First-principles data

crystal; system; method; remark; E_sub (Mg replacing Si, solid Mg and Si as references) [eV]
Mg in place of one Si atom 5.4 Å below the Si-terminated C49-TiSi2(021) surface; axes a < c < b; BEEF-vdW on rescaled rev-vdW-DF2 geometries; "the same calculation in rev-vdW-DF2 missed its lab check on pure metals; the real surface would probably be partly covered by its own adatoms"; 1.30